Calculated properties

β-ZrF4(100) with one added ZrF4 unit, reaction ZrH2* + F* + H2(g) → ZrH3* + HF(g) at the added Zr atom (originally bonded to 6 F), 1.54 nm² cell | rev-vdW-DF2//r²SCAN+rVV10 (remark: not checked against measurements) | reaction energy for uptake of the ligand 1.92 eV
aqueous [Pt(C2H3O2)(OH)(H2O)2], square planar, singlet, ligand bound by 1 carboxyl O; ligand, in any protonation state: acetate | ωB97M-V/SMD//B3LYP-D4 with no outer waters | energy of the highest occupied molecular orbital -8.840 eV | E_LUMO (possibly a diffuse state) 0.680 eV | continuum solvation energy -99.2 kJ mol⁻¹ | electric dipole moment (μ) 3.63 D
clean c-TaN(100) with a distorted structure, C atom (bonded to H and 2 C, and to Ta of the surface; C-C 1.44 to 1.52 Å, C-surface Ta 2.37 Å; one of 4 alike) of intact adsorbed aniline, at a coverage of 0.65/nm² | RPBE ΔSCF on r²SCAN+rVV10 geometries (remark: not checked against measurements; the thin slab distorts; the surface is metastable, as it has a lower form; the slab is probably too thin, so it may be 0.4 eV off) | core-level C 1s binding-energy shift (relative to C bonded to H and 2 C in gaseous aniline, a mean over 4 such atoms, after adding the adsorbate-free surface's work function) -2.32 eV
Cl_O in amorphous In-Zn oxide (In:Zn = 1:1), O site with Zn–O bonds of 1.96 and 2.22 Å and In–O bonds of 2.09 and 2.14 Å before substitution | HSE06 hybrid DFT (remark: a learned potential made the glass; not checked against measurements; one site in one model) | Fermi level, counted upwards from the conduction band minimum, at which the ion takes two electrons and parts into a neutral O vacancy and a distant ion (charge +1) 0.73 eV
reaction of the Ta₂O₅ model cluster TaO(OH)₂-OTaO(OH)₂ with HF₂⁻ and NH₄⁺ in water that breaks the Ta–O bond, via initial addition of the incoming ligand to the metal, 1 M etchant as a preformed complex, 3 added explicit waters | LC-ωPBE-D3(BJ)/SMD//B3LYP-D4 (remark: this method missed its lab check; includes the metal's uptake of water; the metal may hold too few waters; forms with a further bridge, which can be much lower, were left out) | ΔG(separated reactants → reactant complex) at 25 °C -75.1 kJ mol⁻¹ | relative Gibbs energy of intermediate 1 (bond intact, new group other than H2O on the metal center, 25 °C, separated reactants = 0) -136.3 kJ mol⁻¹ | ΔG‡ of TS3 (step with 2 H transfers) with respect to the separated reactants at 25 °C -112.7 kJ mol⁻¹ | Gibbs free energy of the third intermediate (bond intact, new non-water ligand on the metal) relative to the separated reactants at 25 °C -146.1 kJ mol⁻¹ | relative free energy of the product complex (PC) at 25 °C, with the sum of the isolated reactants set to zero -135.4 kJ mol⁻¹
one F atom replacing one O atom in a-InGaZnO₄, where the host O had one 1.96 Å bond to Zn and two bonds to In of 2.03 and 2.08 Å | r2SCAN meta-GGA (remark: a learned potential made the glass; not checked against measurements; one site in one model) | Fermi level, counted upwards from the conduction band minimum, at which the ion takes two electrons and parts into a neutral O vacancy and a distant ion (charge +1) 0.41 eV
R3m InGaZnO₄ with B substituted for 6.25% of the Ga atoms (7.7×10²⁰ cm⁻³), gallium and zinc occupying different crystal layers, neutral dopant superlattice, r2SCAN cell parameters of the undoped host, site symmetry m (C_s), SOC excluded | TASK on r²SCAN geometries (remark: not checked against measurements) | number of itinerant carriers in the host bands per dopant 0.00
H-terminated GaN(0001) apart from the reaction site, reaction H2O(g) + C2H5* → OH* + C2H6(g) (exchange with a surface group; the molecule's H atom bonds to the surface group's C atom, and the rest of the molecule stays on the surface) at a surface Ga atom, 0.75 ML H coverage, H on an adjacent Ga, 1.05 nm² surface cell | r²SCAN+rVV10 (remark: not checked against measurements) | ΔE_ads before reaction (negative if bound) -1.40 eV | reaction energy with both reactants and products at infinite separation -0.55 eV | reaction energy excluding product desorption (separated reactants to adsorbed products) -1.06 eV | product desorption energy 0.51 eV
TiN(111), with a full layer of NH in the places of the next N, etch step *NH + HF(g) → F (on 1 Ti) + *NH-H (HF splitting its H-F bond), 0.93 nm² supercell | r²SCAN+rVV10 | zero-point energy correction to the activation barrier, relative to the adsorbed state 0.02 eV | zero-point vibrational energy correction to the TS energy, with separated reactants as the zero of energy 0.10 eV | ZPVE correction to the adsorption energy before reaction 0.09 eV
In-Zn-O in the amorphous phase (In:Zn at. ratio 5:1), O atom (bonded to 4 In; 2.32 Å from the defect) at an O vacancy (charge +2; the missing O was bonded to 4 In; nearest metals In at 1.8 Å, In at 2.4 Å, In at 2.9 Å, In at 3.0 Å and Zn at 3.2 Å) | r2SCAN meta-GGA (remark: not checked against measurements; a learned potential made the glass; without the cell's charged background, about 0.2 eV higher per unit of positive charge; with the core hole its sign may differ) | O 1s binding energy shift in the initial-state approximation, relative to the O mean in the pristine film 0.32 eV | defect-induced initial-state shift in the O 1s binding energy of the same atom 0.21 eV
HMDS molecule on a clean Al(111) surface, undissociated, 0.91 molecules/nm² | r²SCAN+rVV10 | deformation energy of the substrate -0.01 eV | adsorbate strain energy (distortion/interaction analysis) 0.03 eV | interaction energy of adsorbate and substrate frozen in their adsorbed geometries -0.53 eV | nonlocal vdW term of the adsorption energy -0.41 eV
monoclinic HfO₂ (P2₁/c), W atom occupying a Hf lattice site paired with the H interstitial, M_tot = 2 μ_B at q = +1, M_tot = 1 μ_B at q = 0, metastable state at q = +1 | HSE06 hybrid DFT (remark: a lower electronic state was found; the carrier changes its orbital on the way; one vibration describes it poorly; such barriers missed their lab check, and real ones can be far lower) | Marcus-theory energy barrier to electron capture, initial charge +1 0.01 eV